Computed values

When triclinic C₈H₅ClN₄ in P1̄ is calculated with r2SCAN+rVV10, the density of states effective mass for electrons is 5.9 m₀, the effective density of states for electrons at T = 300 K is 3.6e+20 per cm³, the energy distance from the lowest conduction band to the next is 0.03 eV, the valence-band hole effective mass is 2.3 m₀, the hole DOS effective mass is 5.2 m₀ and the 300 K effective density of valence-band states NV is 3e+20 per cm³. When monoclinic Ag₂CrO₂(PO₄) in C2/m is calculated with r2SCAN+U, the density of states effective mass for electrons is 8.4 m₀, the effective density of states for electrons at T = 300 K is 6.1e+20 per cm³, the ΔE to next CB (same spin) is 0.11 eV, the energy of the opposite-spin conduction band minimum above the CBM is 1.06 eV, the valence-band hole effective mass is 2.9 m₀ and the hole DOS effective mass is 1.7 m₀. We ran r²SCAN on monoclinic Ba₂PaPuO₆ (barium protactinium plutonium oxide) in P2₁/c and found that its density of states effective mass for electrons is 15 m₀, its effective density of states for electrons at T = 300 K is 1.5e+21 per cm³, its ΔE to next CB (same spin) is 0.00 eV, its energy of the opposite-spin conduction band minimum above the CBM is 0.03 eV, its hole DOS effective mass is 26 m₀ and its 300 K effective density of valence-band states NV is 3.3e+21 per cm³. We ran r2SCAN+rVV10 on C22H18Br4O4 in C2/m and found that its density of states effective mass for electrons is 4.1 m₀, its effective density of states for electrons at T = 300 K is 2.1e+20 per cm³, its energy distance from the lowest conduction band to the next is 2.23 eV, its valence-band hole effective mass is 1.1 m₀, its hole DOS effective mass is 5.1 m₀ and its 300 K effective density of valence-band states NV is 2.9e+20 per cm³. When Cs2Np2VSe6 in C2/m is calculated with r2SCAN+rVV10, the density of states effective mass for electrons is 8.2 m₀, the effective density of states for electrons at T = 300 K is 5.9e+20 per cm³, the ΔE to next CB (same spin) is 0.00 eV, the energy of the opposite-spin conduction band minimum above the CBM is 1.02 eV, the valence-band hole effective mass is 15 m₀ and the hole DOS effective mass is 7.3 m₀. When Ca3WO5Cl2 in Pnma is calculated with r²SCAN, the density of states effective mass for electrons is 5.0 m₀, the effective density of states for electrons at T = 300 K is 2.8e+20 per cm³, the energy distance from the lowest conduction band to the next is 0.00 eV, the valence-band hole effective mass is 2.3 m₀, the hole DOS effective mass is 4.9 m₀ and the 300 K effective density of valence-band states NV is 2.8e+20 per cm³. When monoclinic C₁₆H₂₂N₈O in C2 is calculated with r2SCAN+rVV10, the density of states effective mass for electrons is 2.9 m₀, the effective density of states for electrons at T = 300 K is 1.2e+20 per cm³, the energy distance from the lowest conduction band to the next is 0.35 eV, the valence-band hole effective mass is 9.0 m₀, the hole DOS effective mass is 6.9 m₀ and the 300 K effective density of valence-band states NV is 4.5e+20 per cm³. We ran r2SCAN+rVV10 on monoclinic TlSrBr₃ (thallium strontium bromide) in P2₁/m and found that its density of states effective mass for electrons is 0.62 m₀, its effective density of states for electrons at T = 300 K is 1.2e+19 per cm³, its energy distance from the lowest conduction band to the next is 0.66 eV, its valence-band hole effective mass is 2.1 m₀, its hole DOS effective mass is 4.9 m₀ and its 300 K effective density of valence-band states NV is 2.7e+20 per cm³. When trigonal YMgNpO₆ (yttrium magnesium neptunium oxide) in P3̄1c is calculated with r²SCAN, the density of states effective mass for electrons is 45 m₀, the effective density of states for electrons at T = 300 K is 7.5e+21 per cm³, the energy distance from the lowest conduction band to the next is 0.00 eV, the valence-band hole effective mass is 3.0 m₀, the hole DOS effective mass is 3.3 m₀ and the 300 K effective density of valence-band states NV is 1.5e+20 per cm³. We ran r2SCAN+rVV10 on monoclinic BaSiAs₂ in C2/c and found that its density of states effective mass for electrons is 0.42 m₀, its effective density of states for electrons at T = 300 K is 6.8e+18 per cm³, its energy distance from the lowest conduction band to the next is 0.25 eV, its valence-band hole effective mass is 1.4 m₀, its hole DOS effective mass is 4.4 m₀ and its 300 K effective density of valence-band states NV is 2.3e+20 per cm³. We ran r²SCAN on Zn5SeS4 in P3m1 and found that its density of states effective mass for electrons is 0.19 m₀, its effective density of states for electrons at T = 300 K is 2.1e+18 per cm³, its energy distance from the lowest conduction band to the next is 0.24 eV, its valence-band hole effective mass is 0.97 m₀, its hole DOS effective mass is 1.5 m₀ and its 300 K effective density of valence-band states NV is 4.4e+19 per cm³. We ran r2SCAN+U on K3TiV2O8 in C2/m and found that its density of states effective mass for electrons is 1.6 m₀, its effective density of states for electrons at T = 300 K is 5.2e+19 per cm³, its ΔE to next CB (same spin) is 0.22 eV, its valence-band hole effective mass is 6.0 m₀, its hole DOS effective mass is 4.5 m₀ and its 300 K effective density of valence-band states NV is 2.4e+20 per cm³. We ran r2SCAN+rVV10 on rhombohedral Cs₄HgAs₂ (cesium mercury arsenide) in R3̄m and found that its density of states effective mass for electrons is 0.31 m₀, its effective density of states for electrons at T = 300 K is 4.3e+18 per cm³, its energy distance from the lowest conduction band to the next is 0.95 eV, its valence-band hole effective mass is 1.4 m₀, its hole DOS effective mass is 2.7 m₀ and its 300 K effective density of valence-band states NV is 1.1e+20 per cm³. We ran r²SCAN on Pr3OsO7 in Cmcm and found that its density of states effective mass for electrons is 2.4 m₀, its effective density of states for electrons at T = 300 K is 9.4e+19 per cm³, its ΔE to next CB (same spin) is 0.00 eV, its valence-band hole effective mass is 16 m₀, its hole DOS effective mass is 15 m₀ and its 300 K effective density of valence-band states NV is 1.5e+21 per cm³. We ran r²SCAN on orthorhombic LiTlPdO₄ (lithium thallium palladium oxide) in Imma and found that its density of states effective mass for electrons is 0.72 m₀, its effective density of states for electrons at T = 300 K is 1.5e+19 per cm³, its energy distance from the lowest conduction band to the next is 0.50 eV, its valence-band hole effective mass is 1.5 m₀, its hole DOS effective mass is 1.6 m₀ and its 300 K effective density of valence-band states NV is 5.1e+19 per cm³. When K6EuI8 in Fm-3m is calculated with r2SCAN+rVV10, the density of states effective mass for electrons is 0.24 m₀, the effective density of states for electrons at T = 300 K is 2.9e+18 per cm³, the ΔE to next CB (same spin) is 0.08 eV, the energy of the opposite-spin conduction band minimum above the CBM is 0.05 eV, the hole DOS effective mass is 36 m₀ and the 300 K effective density of valence-band states NV is 5.4e+21 per cm³.